{"formula": "Tl2Au4SbBi", "sg": "Fmmm, No. 69", "xc": "PBEsol", "remark": "doubtful", "average DOS within approximately ±0.2 eV of the Fermi level [states/eV per atom]": 0.426}
{"formula": "W2NbS3Se3", "sg": "Cm", "xc": "rev-vdW-DF2", "average DOS within approximately ±0.2 eV of the Fermi level [states/eV per atom]": 0.336}
{"formula": "Zr2CuAs4 (zirconium copper arsenide)", "sg": "P-4m2, No. 115", "case": "(001) biaxial strain, ε = +1.5%", "xc": "WC", "average DOS within approximately ±0.2 eV of the Fermi level [states/eV per atom]": 0.254}
{"formula": "MgZnGa", "sg": "F-43m", "xc": "AM05", "average DOS within approximately ±0.2 eV of the Fermi level [states/eV per atom]": 0.325, "Fermi-surface average of v_F [10⁵ m/s]": 10.38}
{"formula": "Zr-Pd-Cu compound ZrPdCu", "sg": "I4mm, No. 107", "xc": "r²SCAN+SOC", "average DOS within approximately ±0.2 eV of the Fermi level [states/eV per atom]": 0.437, "Fermi-surface average of v_F [10⁵ m/s]": 4.667}
{"formula": "HfVB2 (hafnium vanadium boride)", "sg": "Amm2, No. 38", "xc": "r2SCAN", "average DOS within approximately ±0.2 eV of the Fermi level [states/eV per atom]": 0.404, "Fermi-surface average of v_F [10⁵ m/s]": 4.179, "Drude plasma energy ħω_p averaged over directions [eV]": 4.312, "direction-averaged ρλ [10⁻¹⁶ Ω m²]": 11.96}
{"formula": "Zr2HfC2N", "sg": "P-3m1, No. 164", "xc": "HSE06", "average DOS within approximately ±0.2 eV of the Fermi level [states/eV per atom]": 0.139}
{"formula": "ZnNbF6 (zinc niobium fluoride)", "sg": "P312, No. 149", "case": "(0001) biaxial strain, ε = +0.8%", "xc": "r2SCAN", "average DOS within approximately ±0.2 eV of the Fermi level [states/eV per atom]": 1.597, "strain-induced change in total energy [meV atom⁻¹]": 0.486, "average of the two in-plane principal stresses (tension taken as positive) [GPa]": 0.543}
{"formula": "Ca-Ni-Pt-Ga compound Ca2NiPtGa", "sg": "Imm2, No. 44", "case": "under an applied pressure of 3 GPa", "xc": "r2SCAN", "average DOS within approximately ±0.2 eV of the Fermi level [states/eV per atom]": 0.464}
{"formula": "Mn2As", "sg": "P4/nmm", "xc": "MS-B86bl", "average DOS within approximately ±0.2 eV of the Fermi level [states/eV per atom]": 0.530, "spin polarization P close to the Fermi level [%]": -19.73, "largest local spin magnetic moment μ_spin [Bohr magnetons]": 3.286, "lab value": "ordered moment = 3.7 μB (tetragonal, powder, for Mn, Mn(I) site, neutron diffraction)"}
{"formula": "Ti-Zn-Bi compound TiZnBi", "sg": "I4/mmm, No. 139", "xc": "AM05", "average DOS within approximately ±0.2 eV of the Fermi level [states/eV per atom]": 0.659}
{"formula": "TiMoS3Se", "sg": "P3m1, No. 156", "xc": "r²SCAN+D3(BJ)", "average DOS within approximately ±0.2 eV of the Fermi level [states/eV per atom]": 0.351}
{"formula": "Y2Al", "sg": "I4/mcm", "case": "on the lattice of Y2Ga", "xc": "optB86b-vdW", "average DOS within approximately ±0.2 eV of the Fermi level [states/eV per atom]": 1.490}
{"formula": "fluorite-type PtGa2", "case": "+1% [001] uniaxial strain", "xc": "rVV10", "average DOS within approximately ±0.2 eV of the Fermi level [states/eV per atom]": 0.467, "Fermi-surface average of v_F [10⁵ m/s]": 8.709, "strain-induced change in total energy [meV atom⁻¹]": 0.150, "σ_uniaxial (tensile > 0) [GPa]": 0.259}
{"formula": "HfTi2O", "sg": "Cmmm", "xc": "PBEsol", "average DOS within approximately ±0.2 eV of the Fermi level [states/eV per atom]": 0.513, "Fermi-surface average of v_F [10⁵ m/s]": 3.305, "G_Hill [GPa]": 100.2, "Hill Young's modulus E_H [GPa]": 249.2, "Drude plasma energy ħω_p averaged over directions [eV]": 3.625, "direction-averaged ρλ [10⁻¹⁶ Ω m²]": 15.71}
{"formula": "Cu2ZnSnSeTe3", "sg": "Cm", "case": "+3% biaxial strain in the (001) plane, other dimensions held", "xc": "r²SCAN-L", "average DOS within approximately ±0.2 eV of the Fermi level [states/eV per atom]": 0.092}
{"formula": "AlRhH6 (aluminum rhodium hydride)", "sg": "R-3m, No. 166", "xc": "r2SCAN", "average DOS within approximately ±0.2 eV of the Fermi level [states/eV per atom]": 0.119}
{"formula": "ScZrN", "sg": "P-6m2", "case": "+1.5% biaxial strain in the (11-20) plane", "xc": "r2SCAN", "average DOS within approximately ±0.2 eV of the Fermi level [states/eV per atom]": 0.342, "strain-induced change in total energy [meV atom⁻¹]": 6.009, "average of the two in-plane principal stresses (tension taken as positive) [GPa]": 3.890}
{"formula": "TaWGeSi3", "sg": "P4mm", "xc": "r²SCAN+SOC", "average DOS within approximately ±0.2 eV of the Fermi level [states/eV per atom]": 0.208}
{"formula": "LaNiGe2Sn", "sg": "I4mm, No. 107", "xc": "PBEsol", "average DOS within approximately ±0.2 eV of the Fermi level [states/eV per atom]": 0.276, "G_Hill [GPa]": 37.06, "Hill Young's modulus E_H [GPa]": 98.14, "elastic stiffness constant C11 [GPa]": 136.3, "elastic stiffness constant C12 [GPa]": 87.64, "elastic stiffness constant C13 [GPa]": 60.72}
{"formula": "Na2RuBr6 (sodium ruthenium bromide)", "sg": "Fm-3m, No. 225", "xc": "r2SCAN", "average DOS within approximately ±0.2 eV of the Fermi level [states/eV per atom]": 0.555, "spin polarization P close to the Fermi level [%]": -100, "largest local spin magnetic moment μ_spin [Bohr magnetons]": 1.435}
{"formula": "LaSc3S4", "sg": "Pm-3m", "case": "-0.75% biaxial strain in the (001) plane", "xc": "WC", "average DOS within approximately ±0.2 eV of the Fermi level [states/eV per atom]": 0.547, "strain-induced change in total energy [meV atom⁻¹]": 1.891, "average of the two in-plane principal stresses (tension taken as positive) [GPa]": -2.061}
{"formula": "ordered Zr2.5Ti0.5Sn", "sg": "I4/mmm, No. 139", "case": "+1.5% [001]/[110] shear strain", "xc": "AM05", "average DOS within approximately ±0.2 eV of the Fermi level [states/eV per atom]": 1.214, "strain-induced change in total energy [meV atom⁻¹]": 1.113, "shearing stress (τ) [GPa]": 1.134}
{"formula": "Hf2InC (hafnium indium carbide)", "sg": "R-3m, No. 166", "xc": "LDA (VWN)", "average DOS within approximately ±0.2 eV of the Fermi level [states/eV per atom]": 0.246, "Fermi-surface average of v_F [10⁵ m/s]": 6.132}